Within HSE06 on r2SCAN geometries, an In atom (bonded to 6 O; 3.33 Å from the defect) at an O vacancy holding one H (charge +1; as H on metal; the missing O was bonded to 3 Ga; nearest metals Ga at 1.6 Å, Ga at 2.1 Å, Ga at 2.7 Å, Ga at 2.8 Å and In at 3.3 Å) in a-InGaZnO4 model prepared by cooling at 3 K/ps (remark: such values missed their lab check, which had only other elements; a learned potential made the glass; includes a lasting rearrangement of the glass) is found to have a C_Q (e²qQ/h) of ¹¹⁵In of 163 MHz.

HfCl4 adsorbed on a full inhibitor layer of bis(dimethylamino)dimethylsilane (bound by SiMe2(NMe2)2 + H* → SiC4H12N* + C2H7N; 2.1 per nm²), less one molecule per cell, on a-SiO2 slab with 4.1 surface OH per nm² (supercell area 1.45 nm², p_gas = 10 Pa) was studied in transition-state theory on optB88-vdW//r2SCAN+rVV10 (remark: not checked against measurements; one patch of a glass that a learned potential made; the reference layer relaxed to a lower form; the slab has a lower form; with estimated vibrations), where its log10 of the fractional coverage of physisorbed or chemisorbed intact molecules in equilibrium with the gas at 250 °C, not counting reactions equals -3.5.